- alpha-Al₂O₃, (C_Al + N_O) complex, charge +1, spin 1/2, about C1 symmetry, nucleus: O with 3 Al at 1.80 to 1.93 Å, 2.49 Å from the atom with the most spin: DD-PBE0 on HSE06 geometries (remark: this charge is never the stable one) isotropic part of the ¹⁷O hyperfine tensor -41.6 MHz, electron–nuclear dipolar coupling constant T for ¹⁷O (A∥ = A_iso + 2T) -32.9 MHz, ¹⁷O nuclear quadrupole coupling e²Qq/h 1.37 MHz, spin density integrated over the atom's Voronoi cell 0.192 electrons
- gaseous Al(CF3)2, name: bis(trifluoromethyl)aluminium: PBE0-D3(BJ)//ωB97X-D3(BJ) (remark: not checked against measurements) IE_v 9.12 eV, adiabatic IP (cation undergoes rearrangement) 5.44 eV, vertical first electron affinity 1.95 eV, adiabatic electron affinity 2.43 eV, VDE of the anion 2.90 eV
- amorphous In-Ga-Zn oxide (In:Ga:Zn = 3:1:2), O atom (bonded to 4 In; 3.10 Å from the defect) at an O vacancy holding one H (charge -1; as H on metal; the missing O was bonded to 3 In and 1 Zn; nearest metals In at 1.7 Å, In at 2.1 Å, In at 2.5 Å, In at 2.7 Å and Zn at 3.7 Å): r2SCAN meta-GGA (remark: not checked against measurements; a learned potential made the glass; it may ionize in a larger cell; metals trap two of the electrons, and in HSE06 such forms are almost never as stable as charge +1; without the cell's charged background, about 0.2 eV higher per unit of positive charge; with the core hole its sign may differ) O 1s binding energy shift in the initial-state approximation, relative to the O mean in the pristine film 0.28 eV, initial-state chemical shift of the O 1s XPS binding energy from the same atom's defect-free value 0.16 eV
- amorphous Si₃N₄ with 4.3 NH₂ and 4.3 NH per 100 Å² of surface, RuO4 adsorbed on a full inhibitor layer of hexafluoroacetylacetone (enol) (bound by Hhfac + NH2* → C5HO2F6* + NH3; 1.7 per nm²), less one molecule per cell,, 1.16 nm² cell: transition-state theory on optB88-vdW//r2SCAN+rVV10 (remark: not checked against measurements; one patch of a glass that a learned potential made; the slab has a lower form; with estimated vibrations) Arrhenius activation energy Ea,des for desorption of the intact molecule, T = 250 °C 0.74 eV, log10 of the first-order rate constant for molecular desorption in s⁻¹ at 150 °C 6.5, log10 of the first-order rate constant for molecular desorption in s⁻¹ at 250 °C 8.3, log10 of the first-order rate constant for molecular desorption in s⁻¹ at 350 °C 9.4
- zinc-blende InAs (space group F-43m), Se on As's site, charge +1, no free-carrier scattering, 1e20 defects/cm³: HSE06 (partly with r2SCAN force constants) + T-matrix and Boltzmann transport (remark: the same calculation in r2SCAN missed its lab check on dopants that give free carriers; the defect's scattering is probably a little low) lattice thermal conductivity reduction at room temperature 14 %, thermal resistivity increment ΔW (300 K) 5.8 m K/kW
- gaseous CHF=CH⁺, rearranged, cation of: 2-fluorovinyl radical: ωB97M-V//ωB97X-D3(BJ) multiplicity of the most stable spin state 1
- monoclinic HfO₂, Rhᵢ, charge +3, atom: Hf with 7 O at 2.03 to 2.29 Å and 1 Rh at 2.59 Å, 2.6 Å from the defect: r2SCAN meta-GGA ground-state Bader charge of Hf 2.58 e, defect-induced change in the Bader charge on hafnium -0.07 e
- gas-phase reaction FeCp(SiH3)(CO)2 → FeCp(CO)2 + SiH3: a collision-limit estimate on ωB97M(2)//PBE0-D3(BJ) (remark: not checked against measurements; far from the other functionals) log₁₀ of the upper-bound high-pressure-limit rate coefficient in s⁻¹ at 200 °C -18.3, log₁₀ of the upper-bound high-pressure-limit rate coefficient in s⁻¹ at 300 °C -11.8, log₁₀ of the upper-bound high-pressure-limit rate coefficient in s⁻¹ at 400 °C -7.2
- NaCl-type YS, (110) top surface, current along [1-10], single crystal with fully diffuse surfaces: r2SCAN + a Boltzmann size-effect model (remark: not checked against measurements; its bulk resistivity comes from a calculation that missed its lab check) resistivity at 295 K for a film thickness of 5 nm 36.4 μΩ·cm, resistivity at 295 K for a film thickness of 10 nm 29.5 μΩ·cm, resistivity at 295 K for a film thickness of 20 nm 26.3 μΩ·cm
- the reaction SiH2I2* → SiHI2* + H* on Si-terminated CoSi2(111): r2SCAN+rVV10//rev-vdW-DF2 (remark: not checked against measurements) reaction energy with each species adsorbed separately -1.42 eV
- 2H-WS₂ (space group P6₃/mmc), In_W, in the growth that favours it most, with chemical potentials relative to the elements of -1.93 eV for In and -2.74 eV for W: r2SCAN+rVV10 with HSE06 band edges (remark: not checked against measurements) formation energy at the VBM for charge state +1 4.44 eV, formation energy at the VBM for charge state 0 4.19 eV, formation energy at the VBM for charge state -1 4.64 eV, formation energy at the VBM for charge state -2 5.77 eV, formation energy at the VBM for charge state -3 7.49 eV, defect formation energy with EF halfway between the VBM and CBM 3.85 eV
- D1a MoNi₄, r2SCAN structure: LAK + Boltzmann transport with a constant mean free path (remark: the same calculation in r2SCAN missed its lab check) normal Hall coefficient at 295 K (low field along a, negative for n-type conduction) 0.580 ×10⁻¹⁰ m³/C, 295 K low-field ordinary Hall coefficient (B along c, electrons negative, holes positive) 1.84 ×10⁻¹⁰ m³/C, directional mean of the ordinary Hall coefficient for ωcτ ≪ 1 at 295 K (RH < 0 for electrons) 1.00 ×10⁻¹⁰ m³/C
- electron-induced dipolar dissociation of gaseous SnOI₂ into O⁻ and rearranged SnI₂⁺: PBE0-D3(BJ)//ωB97X-D3(BJ) (remark: not checked against measurements) Eth (thermochemical, 0 K) 9.69 eV
- a-Si₂N₂O, reaction Si-N + NH3 → Si-NH2 + H-N of one molecule with one Si-N bond, mean over 3 typical bonds: rev-vdW-DF2 on r2SCAN+rVV10 geometries (remark: barely checked against measurements; a learned potential made the glass; probably about 0.2 eV too low, to judge by coupled cluster on molecules; at some sites the attacked bond doesn't fully break; at some sites a higher saddle may lie on the way; at some sites it includes the molecule's move from another atom, where it may react more easily) Ea (from the molecule's lowest state next to the bond) 1.89 eV
- initially bare GaN(10-10), after adsorbing 4.1 HF per nm², 0.99 nm² cell: r2SCAN+rVV10 (remark: from a provisional projection) baseline mean ICOHP per surviving N–Ga back bond, prior to modification, surface N that goes on to bond 1 added H -7.05 eV, post-modification mean ICOHP of surviving back bonds to Ga at surface N bonded to 1 added H -5.64 eV
- Si(100)-p(2×2) (bare surface, buckled dimers), reaction SiH3Me → SiH2Me* + H* (SiH3Me = methylsilane), 1.18 nm² cell, gas at 10 Pa: transition-state theory on HSE06-D3(BJ)//r2SCAN+rVV10 (remark: r2SCAN+rVV10 missed its lab check on sticking probabilities; a lower path may exist) activation energy for reaction out of the adsorbed state from the Arrhenius equation at 250 °C 0.32 eV, log10 of the first-order rate constant for reaction of the adsorbed species, in s⁻¹, at 250 °C 9.2, log10 of the rate constant of the reverse reaction in s⁻¹ at 250 °C -6.7, log10 of the reactive uptake coefficient at 250 °C -0.4
- rutile SnO₂ (space group P4₂/mnm), (Zn_Sn + Hᵢ) complex, charge -1: r2SCAN meta-GGA (remark: such values missed their lab check) initial-state O 1s core-level binding energy shift relative to the pristine crystal for an atom 3.0 Å from the defect center (higher value of 2 inequivalent site types at that distance) -0.27 eV, O 1s XPS binding energy shift from the pristine host (initial-state approximation, one atom 3.1 Å away from the defect center) -0.30 eV, O 1s XPS binding energy shift from the pristine host (initial-state approximation, one atom 3.4 Å away from the defect center) -0.26 eV, O 1s XPS binding energy shift from the pristine host (initial-state approximation, one atom 4.0 Å away from the defect center) -0.25 eV
- (110) surface of molybdenum carrying 3.6 I per nm² on the terrace, etch step *MoI2 + *I → MoI3(g) (the Mo is an adatom, and takes I from the terrace), 1.12 nm² cell: rev-vdW-DF2//r2SCAN+rVV10 (remark: not checked against measurements; another form of the site takes a further ligand with no barrier) reaction energy excluding product desorption -0.01 eV
- bare W(110), C atom (bonded to H, N and C, and to W of the surface; one of 2 alike) of intact adsorbed imidazole, coverage 0.88 per nm²: RPBE ΔSCF on r2SCAN+rVV10 geometries (remark: its lab check passed, but had no case like this) C 1s core-level binding energy (CLBE, Fermi-level reference, aligned to one measured peak) 284.69 eV
- an isolated pair of neutral N and V atoms, lowest electronic state found, relative to the separate atoms: scalar-relativistic ωB97M-V (remark: not checked against measurements) V(r = 1.4 Å) -3.899 eV
- dissociative attachment process e + SiF₃(SH) → F + SiF₂(SH)⁻ in the gas phase: PBE0-D3(BJ)//ωB97X-D3(BJ) (remark: not checked against measurements) Eth (thermochemical, 0 K) 4.37 eV
- gaseous GaPhCl2, name: dichloro(phenyl)gallium: r2SCAN-D4//ωB97X-D3(BJ) (remark: not checked against measurements) IE_v 9.49 eV, first adiabatic ionization energy 9.24 eV, vertical first electron affinity 0.51 eV, adiabatic electron affinity 1.38 eV, VDE of the anion 2.51 eV
- wurtzite ZnO with Cd on 25% of the cation sites, stress-free, one quasi-random Zn36Cd12O48 cell, single domain: HSE06 hybrid DFT (remark: not checked against measurements) piezoelectric tensor element e33 1.25 C/m2, piezoelectric tensor element e31 -0.57 C/m2, piezoelectric tensor element e15 -0.44 C/m2, clamped-film piezoelectric coefficient e31,f -1.25 C/m2
- reactant complex of the gas-phase abstraction Ni(acac)2 + H → Ni(CH3C(O)CHC(CH2)O)(acac) + H2, quartet; acac: acetylacetonate: PW6B95-D3(BJ)//ωB97X-D3(BJ) (remark: not checked against measurements; a ground state's spin is unsure) enthalpy at 298 K with respect to the infinitely separated reactants -1.7 kJ/mol